When the reaction O-[C3H9Si]* + RuCp2 → O-Ru(C5H5)* + [C3H9Si]C5H5 (RuCp2 = bis(cyclopentadienyl)ruthenium) at a full inhibitor layer of (dimethylamino)trimethylsilane (bound by SiMe3(NMe2) + H* → SiC3H9* + C2H7N; 2.8 per nm²), less one molecule per cell, on a-SiO₂ (4.1 OH/nm²) (1.45 nm² cell, gas at 10 Pa) is calculated with transition-state theory on r2SCAN+rVV10 (remark: not checked against measurements; a higher saddle may lie on the way; an unconfirmed saddle; one patch of a glass that a learned potential made; the slab has a lower form; with estimated vibrations), the log10 of the site-normalized net reaction rate in s⁻¹ at 150 °C, with competing channels neglected is -39.9, the log10 of the site-normalized net reaction rate in s⁻¹ at 250 °C, with competing channels neglected is -32.5 and the log10 of the site-normalized net reaction rate in s⁻¹ at 350 °C, with competing channels neglected is -27.4. We ran LDA on PBEsol geometries on randomly distributed Al vacancies in intermetallic Al₃Hf [I4/mmm] (D022 structure, 6.2 per 100 lattice sites, or 8% of the Al sites) and found that its DOS at EF is 0.47 states/(eV atom). When the aqueous conversion of [In(C3H5O3)(H2O)4]²⁺ (octahedral, singlet, ligand bound by 1 alcohol OH and 1 carboxyl O, protonated at coordinated alcohol O) to [In(C3H5O3)(H2O)6]²⁺ (capped trigonal prismatic, singlet, ligand bound by 1 carboxyl O, protonated at alcohol O) (balanced by liquid water; ligand, in any protonation state: L-lactate) is calculated with r2SCAN-D4/SMD//B3LYP-D4 with no outer waters (remark: not checked against measurements), the ΔG⦵ at 25 °C is 22.4 kJ mol⁻¹. When the gas-phase DEA reaction SiHClI₂ + e⁻ → SiHClI + I⁻ is calculated with PBE0-D3(BJ)//ωB97X-D3(BJ) (remark: not checked against measurements), the thermodynamic threshold energy at 0 K is 0.05 eV. When one Fe atom on free-standing monolayer 1H-MoS2 with two neighbouring S vacancies in the upper face is calculated with RPBE on r2SCAN+rVV10 geometries (remark: not checked against measurements; assumes that the spin changes freely), the through-layer migration barrier for an atom landing on the upper face, relative to its landing site is 2.88 eV and the bottom-to-top penetration barrier (Eb) from the as-landed adsorbed state is 1.40 eV. We ran HSE06 on r2SCAN geometries on an In atom (bonded to 6 O; 2.60 Å from the defect) at interstitial H (charge +1; as a hydroxyl; nearest metals Zn at 2.3 Å, Zn at 2.3 Å, In at 2.6 Å, Ga at 2.8 Å and In at 3.0 Å) in amorphous In-Ga-Zn oxide (In:Ga:Zn = 2:1:1) (remark: such values missed their lab check, which had only other elements; a learned potential made the glass) and found that its ¹¹⁵In NQCC (C_Q) is -223 MHz. When a Si atom (in C2H6NSi; bonded to N, and to 3 Rh of the surface) of reacted SiH3(NMe2) (split into C2H6NSi (on Rh) and 3 × H (on Rh)) on bare Rh(111) surface (coverage 1.01 per nm²) is calculated with PBEsol ΔSCF on r2SCAN+rVV10 geometries (remark: not checked against measurements; other products may be lower), the core-level Si 2p3/2 binding-energy shift (relative to Si bonded to 3 H and N in gaseous SiH3(NMe2), after adding the adsorbate-free surface's work function) is -1.91 eV. When the transformation of Si(OH)(CH₃)(SiH₃)₂ plus H₂O into Si(OH)₂(CH₃)(SiH₃) plus SiH₄ under aqueous conditions (undissociated molecules at 1 mol/L in pure water, no explicit solvent) is calculated with DLPNO-CCSD(T)/CBS//B3LYP-D4 plus ωB97M-V/SMD solvation (remark: checked against only a few measurements), the ΔG at 25 °C is -110.5 kJ mol⁻¹. We ran r2SCAN with HSE06 band edges on nickel in an interstitial position in zinc-blende AlP (in the growth that favours it most, with chemical potentials relative to the elements of -0.47 eV for Ni) (remark: a lower state may be missing; not checked against measurements) and found that its formation energy in the +2 charge state with the Fermi level at the valence band maximum is 0.59 eV, its formation energy in the +1 charge state with the Fermi level at the valence band maximum is 0.68 eV, its formation energy in the 0 charge state with the Fermi level at the valence band maximum is 1.43 eV and its formation energy with the Fermi level at midgap is 1.43 eV. When (Pb, H) co-doped rutile TiO₂ (1 Ti-site Pb and 2 interstitial H in 8 f.u.) (lowest arrangement found, stress-free, space group Cm) is calculated with DD-PBE0 on r2SCAN+rVV10 geometries (remark: not checked against measurements), the calculated band gap is 2.97 eV. When the gas-phase reaction Ta(NtBu)(NMe2)3 + H2O → Ta(NtBu)(NMe2)2(OH) + HNMe2 is calculated with transition-state theory on ωB97M-V//PBE0-D3(BJ) (remark: not checked against measurements; the reactants first form a complex; the barrier from the reactants' complex may be much higher), the log10 of the pseudo-first-order rate constant in s⁻¹ at 100 Pa of co-reactant and 200 °C is 2.8, the log10 of the pseudo-first-order rate constant in s⁻¹ at 100 Pa of co-reactant and 300 °C is 2.7 and the log10 of the pseudo-first-order rate constant in s⁻¹ at 100 Pa of co-reactant and 400 °C is 2.7. We ran HSE06 ΔSCF on r2SCAN geometries on a Zn atom (neighbours O at 1.87, 1.87 and 2.04 Å; nearest metal Ga at 3.18 Å; 2.24 Å from the defect) at an O vacancy (charge +2; the missing O was bonded to 1 Ga and 3 Zn; nearest metals Zn at 2.2 Å, Zn at 2.4 Å, Ga at 2.7 Å, Zn at 2.9 Å and In at 3.5 Å) in non-crystalline In–Ga–Zn oxide with [In]:[Ga]:[Zn] = 1:2:1 (remark: not checked against measurements; a learned potential made the glass; without the cell's charged background, about 0.2 eV higher per unit of positive charge) and found that its Zn 2p chemical shift in binding energy, referenced to the average of all Zn sites in the defect-free film is 0.95 eV. We ran r2SCAN+rVV10 on the band of the skeletal bend at Hf bonded to seven O (mixed with the Mo-C stretch of C bonded to Mo and O; one mode per cell) at the reacting site after the step Mo(CO)6 → Mo(CO)5* + CO on hydroxylated (1̄11) face of monoclinic-phase HfO₂ with singly coordinated OH at 2.3 nm⁻² and bridging OH at 2.3 nm⁻² (1.3 nm² cell) (remark: not checked against measurements; the product may have lower forms) and found that its IR intensity per cell with the field normal to the surface is 6.9 km/mol. We ran r2SCAN+rVV10 on adsorbed Re cluster of size n = 6 on W(110) (lowest flat-lying form) and found that its min. d(Re–Re), intracluster is 2.48 Å, its min. distance to a surface tungsten atom is 2.48 Å, its net Bader charge of the cluster is -2.12 e, its net spin magnetisation of the cluster by Hirshfeld partitioning is 0.0 Bohr magnetons and its energy to detach the cluster from the support with its shape held frozen (positive if bound) is 26.24 eV. When the reaction (Cp)* → cyclo[CCHCHCHCH]* + H* on Al-terminated γ-TiAl(110) is calculated with RPBE//rev-vdW-DF2 (remark: not checked against measurements), the reaction energy with each species adsorbed separately is 0.50 eV. When KPb2 [P63/mmc] (r2SCAN structure) is calculated with r2SCAN+SOC + Boltzmann transport with a constant mean free path (remark: the same calculation in r2SCAN missed its lab check), the 295 K Hall concentration (unsigned, from the mean Hall coefficient) is 5.21 ×10²² cm⁻³ and the Hall mobility μH at 295 K per nanometer of mean free path is 0.438 cm² V⁻¹ s⁻¹. We ran scalar-relativistic r2SCAN on a free pair of neutral neon and palladium atoms (lowest electronic state found, head-on collision, by centre-of-mass energy) (remark: not checked against measurements) and found that its turning-point distance for a collision energy of 1 eV is 1.889 Å, its turning-point distance for a collision energy of 3 eV is 1.666 Å, its turning-point distance for a collision energy of 10 eV is 1.419 Å, its turning-point distance for a collision energy of 30 eV is 1.189 Å, its turning-point distance for a collision energy of 100 eV is 0.929 Å and its turning-point distance for a collision energy of 300 eV is 0.696 Å. When the wet-etch step in which HCl in water breaks the Ga-N bond of the GaN cluster model Ga(OH)₂(H₂O)-NHGa(OH)₂(H₂O) (3 further explicit waters, etchant at 1 mol/L, its parts already together, a path on which the metal first binds the new group) is calculated with PBE0-D3(BJ)/SMD//B3LYP-D4 (remark: this method missed its lab check; includes the metal's uptake of water; the metal may hold too few waters; forms with a further bridge, which can be much lower, were left out), the Gibbs free energy of the reactant complex relative to the separated reactants at 25 °C is -26.5 kJ mol⁻¹, the Gibbs free energy change from the separated reactants to the bond-intact intermediate bearing a new non-water ligand on the metal center at 25 °C is -58.9 kJ mol⁻¹, the G(TS2) − G(separated reactants) for the Ga–N bond-breaking step at 25 °C is 1.8 kJ mol⁻¹ and the Gibbs free energy of the product complex relative to the separated reactants at 25 °C is -66.6 kJ mol⁻¹. When Ta_Ti at the 180° domain wall parallel to (100) in the tetragonal phase of PbTiO₃ (with a and b clamped to SrTiO3, charge +1, defect at (0.5, 0.5, 0.5) of the non-polar parent's cell, one defect per 65 Å² of wall) is calculated with r2SCAN on r2SCAN+rVV10 geometries (remark: not checked against measurements; uncorrected for its images' field, which can attract the wall), the trapping energy of the defect at the domain wall, positive if attractive is 0.043 eV and the magnitude of the defect energy difference between the two domains is 0.001 eV. When O-deficient orthorhombic Pca2_1 ZrO₂ with uncompensated vacancies on 3.12% of the O sites (stress-free, Zr32O62 cell) is calculated with r2SCAN+rVV10, the volume per cation is 33.77 Å3 and the mean polar displacement of the anions from their fluorite sites is 0.306 Å. When scandium-doped wurtzite AlN (41.7% of cation sites) ((0001) film at 0% biaxial strain, one quasi-random Al28Sc20N48 cell) is calculated with PBEsol (remark: the same calculation in r2SCAN+rVV10 missed its lab check; functionals disagree widely), the kt^2 is 34.2 %. We ran binary-encounter-Bethe (BEB) theory on Hartree-Fock orbitals with an ωB97M-V threshold on gaseous AsOCl3 (name: trichlorooxoarsenic) (remark: not checked against measurements) and found that its electron-impact total ionization cross section (TICS) at 100 eV is 12.4 Å², its electron-impact total ionization cross section (TICS) at 200 eV is 9.93 Å², its electron-impact total ionization cross section (TICS) at 500 eV is 5.83 Å² and its electron-impact total ionization cross section (TICS) at 1000 eV is 3.53 Å². We ran harmonic transition-state theory on rev-vdW-DF2 on the surface reaction Al(acac)I(ads) → Al(acac)(ads) + I(ads) on RhAl(110) (Al/Rh-terminated) (acac: acetylacetonate) (remark: this method missed its lab check on barriers; a pose with a barely broken bond is lower; an earlier saddle may be higher) and found that its base-10 logarithm of the forward reaction rate constant in s⁻¹ at 200 °C is 13.0, its base-10 logarithm of the forward reaction rate constant in s⁻¹ at 300 °C is 13.1 and its base-10 logarithm of the forward reaction rate constant in s⁻¹ at 400 °C is 13.1. We ran r2SCAN+rVV10 on the band of the bend of CH bonded to two C and Ru (mixed with the C-C stretch of CH bonded to two C and Ru; skeletal bend at CH bonded to two C and Ru; the highest in wavenumber of 6 such; 2 modes per cell) at the reacting site after the step Si-H* + RuCp2 → Si-Ru(C5H5)* + CpH on H–Si(100)(2×1) with one Si–H bond per dimer atom (1.2 nm² cell) (remark: the product may have lower forms) and found that its ω_harm (lowest mode of the band) is 1429 cm^-1 and its ν̃_harm of the band's highest-wavenumber component is 1436 cm^-1.